Calculated properties

Crystal  Case  Functional  Remark  EB(O 1s) (adsorbate-free surface E_vac = 0, calibrated to one experimental line) [eV]  ΔBE(O 1s) vs. the substrate peak [eV]
a-SiO₂ with OH coverage of 4.1 nm⁻²  surface O atom (bonded to H and Si, and to Mg of the adsorbate; 0.4 Å below the adsorbate-free surface's top heavy atom; one of 2 alike) beside intact adsorbed MgCp2, coverage 0.69 per nm²  PBEsol ΔSCF on r²SCAN+rVV10 geometries  its lab check passed, but had no case like this; one small patch, and a learned potential made the glass; the surface is metastable, as it has a lower form; partly dissociated, with a bond stretched by over 18%  538.31  0.15
a-Al₂O₃ with OH coverage of 7.2 nm⁻²  O atom (bonded to C, and to Al of the surface; accepting an H bond from O) of intact adsorbed 2,2,6,6-tetramethyl-3,5-heptanedione (enol), coverage 0.45 per nm²  PBEsol ΔSCF on r²SCAN+rVV10 geometries  its lab check passed, but had no case like this; one small patch, and a learned potential made the glass; the surface is metastable, as it has a lower form  537.58  1.54
a-HfO₂ with OH coverage of 6.7 nm⁻²  surface O atom (bonded to H and Hf, and to Al of the adsorbate; donating an H bond to O; level with the adsorbate-free surface's top heavy atom) beside reacted Al(NMe2)3 (turned into C6H19AlN3 (with H from the slab, on Hf and O)), coverage 0.84 per nm²  PBEsol ΔSCF on r²SCAN+rVV10 geometries  its lab check passed, but had no case like this; one small patch, and a learned potential made the glass; other products may be lower  536.40  1.89